Simulation summary

Zn2TeF8 (C2/m, #12) by r²SCAN shifted to the HSE06 gap → refractive index at 589 nm (nearly perpendicular to the ab plane) 1.70, refractive index at 589 nm (along b) 1.73, refractive index at 589 nm (at 9° from a) 1.74
Ca2ScNbO6 (P21/c) by r²SCAN shifted to the HSE06 gap → refractive index at 589 nm (at 59° from c) 2.10, refractive index at 589 nm (at 24° from a) 2.12, refractive index at 589 nm (along b) 2.12
9R-BaRuO3 (R-3m) by r²SCAN shifted to the HSE06 gap → refractive index at 589 nm (across c) 2.08, refractive index at 589 nm (along c) 3.70
HgP2 (P63/mmc) by r²SCAN+rVV10 shifted to the HSE06 gap → refractive index at 589 nm (across c) 3.60, refractive index at 589 nm (along c) 3.44
sodium thallium neptunium telluride (Na2TlNp3Te6) (C2/m, #12) by r²SCAN+rVV10 shifted to the HSE06 gap → refractive index at 589 nm (at 24° from c) 2.98, refractive index at 589 nm (along b) 3.59, refractive index at 589 nm (at 39° from a) 4.11
NaCsSiS3 (P-1, #2) by r²SCAN+rVV10 shifted to the HSE06 gap → refractive index at 589 nm (at 24° from a) 1.92, refractive index at 589 nm (at 43° from b) 2.02, refractive index at 589 nm (at 51° from b) 2.03
zinc indium gallium telluride (ZnInGaTe4) (I-4, #82) by r²SCAN shifted to the HSE06 gap+SOC → refractive index at 589 nm (across c) 3.50, refractive index at 589 nm (along c) 3.53
C5H8NO8PSr2 (P-1, #2) by r²SCAN+rVV10 shifted to the HSE06 gap → refractive index at 589 nm (at 40° from b) 1.58, refractive index at 589 nm (at 20° from c) 1.64, refractive index at 589 nm (at 50° from b) 1.66